Simulation summary

cubic Zr2MoPt [Fm-3m] by HSE06 -> lowest Γ-point phonon frequency excluding acoustic modes (imaginary reported as negative) 149.1 cm-1
Hf2Sn [I4/mmm], on the lattice of Ti2Sn by PBEsol -> lowest Γ-point phonon frequency excluding acoustic modes (imaginary reported as negative) 174.6 cm-1, phonon-induced electrical resistivity parallel to the basal plane at 300 K 34.99 μΩ·cm, ρ_ph(300 K) along c 20.40 μΩ·cm, electron-phonon interaction constant lambda 0.209, electron mean free path at 300 K 10.21 nm
monoclinic PbGeSi6 [Cm] by HSE06 -> lowest Γ-point phonon frequency excluding acoustic modes (imaginary reported as negative) 55.63 cm-1
In5GaP4Sb2 [C222] by HSE06 -> lowest Γ-point phonon frequency excluding acoustic modes (imaginary reported as negative) 49.11 cm-1
LiCuSc2S4 [I-42m] by HSE12 -> lowest Γ-point phonon frequency excluding acoustic modes (imaginary reported as negative) 81.88 cm-1
tetragonal SrScNiAs2 [I-4m2] by PBEsol -> lowest Γ-point phonon frequency excluding acoustic modes (imaginary reported as negative) 96.95 cm-1
tetragonal KNa4CuO2Se [P4/mmm] by PBEsol -> lowest Γ-point phonon frequency excluding acoustic modes (imaginary reported as negative) 70.58 cm-1, average ε_∞ 3.644, long-wavelength index of refraction (isotropic average) 1.909
MgZn3Se2Te2 [P3m1], at 4 GPa by r2SCAN -> lowest Γ-point phonon frequency excluding acoustic modes (imaginary reported as negative) 25.29 cm-1
tetragonal PdCuAl2 [P4/mmm] by MACE-MPA-0 (machine-learned potential) -> lowest Γ-point phonon frequency excluding acoustic modes (imaginary reported as negative) 59.24 cm-1
Z phase (NbCrN), uniaxial strain ∥ [001]: +1% by r2SCAN -> lowest Γ-point phonon frequency excluding acoustic modes (imaginary reported as negative) 140.8 cm-1
hexagonal Nb3N [P-6m2], same cell size and shape as Re3N by HSE06 -> lowest Γ-point phonon frequency excluding acoustic modes (imaginary reported as negative) -166.0 cm-1
tetragonal CsAgCl2 by r2SCAN -> lowest Γ-point phonon frequency excluding acoustic modes (imaginary reported as negative) 30.40 cm-1
tetragonal Rb2SBr4 [I4/mmm] by PBEsol -> lowest Γ-point phonon frequency excluding acoustic modes (imaginary reported as negative) 26.19 cm-1, average ε_∞ 3.467, long-wavelength index of refraction (isotropic average) 1.862
hexagonal SrHgSi [P6_3/mmc], uniaxially strained by +2.4% along [0001], zero transverse strain by r2SCAN -> lowest Γ-point phonon frequency excluding acoustic modes (imaginary reported as negative) 49.03 cm-1
rhombohedral ZnVN2 [R-3m] by PBEsol -> lowest Γ-point phonon frequency excluding acoustic modes (imaginary reported as negative) 93.25 cm-1
tetragonal MoIr5Al4 [P4/mmm] by PBEsol -> lowest Γ-point phonon frequency excluding acoustic modes (imaginary reported as negative) 63.70 cm-1
monoclinic Sc6InGa2S3 [C2/m] by MACE-MPA-0 (machine-learned potential) -> lowest Γ-point phonon frequency excluding acoustic modes (imaginary reported as negative) 75.85 cm-1
tetragonal LaAu2Ga2 [I4/mmm] by SOGGA -> lowest Γ-point phonon frequency excluding acoustic modes (imaginary reported as negative) 24.51 cm-1
orthorhombic zinc silicon nitride [Pna2_1], +5.4% [001]/[100] shear strain by r2SCAN -> lowest Γ-point phonon frequency excluding acoustic modes (imaginary reported as negative) 144.2 cm-1, average ε_∞ 4.810, long-wavelength index of refraction (isotropic average) 2.193 [measured: ZnSiN2 (Pna21): refractive index 2.18 (film, at 676.4 nm, in the basal plane, TM guided mode, assumed to be n_y)]
Sr2In2O5 [C2/m] by PBEsol -> lowest Γ-point phonon frequency excluding acoustic modes (imaginary reported as negative) 102.2 cm-1, average ε_∞ 4.496, Tr(κ_L)/3 at 300 K 5.362 W/m-K, Tr(κ_L)/3 at 300 K with zero isotopic mass variance 5.367 W/m-K, long-wavelength index of refraction (isotropic average) 2.120
monoclinic La3YLu2Se3S3 [Cm] by PET-OMAD-S (machine-learned potential) -> lowest Γ-point phonon frequency excluding acoustic modes (imaginary reported as negative) 41.52 cm-1
tetragonal CoRh4Al5 [P4/m] by PBEsol -> lowest Γ-point phonon frequency excluding acoustic modes (imaginary reported as negative) 139.2 cm-1, phonon-induced electrical resistivity parallel to the basal plane at 300 K 5.935 μΩ·cm, ρ_ph(300 K) along c 5.638 μΩ·cm, electron-phonon interaction constant lambda 0.100, electron mean free path at 300 K 47.31 nm
rhombohedral NaBiHf2O6 [R3], uniaxial strain ∥ [11-20]: +2% by PBEsol -> lowest Γ-point phonon frequency excluding acoustic modes (imaginary reported as negative) 97.73 cm-1, average ε_∞ 5.086, long-wavelength index of refraction (isotropic average) 2.255
trigonal Zr3S2Se2Te2 [P3m1] by rVV10 -> lowest Γ-point phonon frequency excluding acoustic modes (imaginary reported as negative) 19.30 cm-1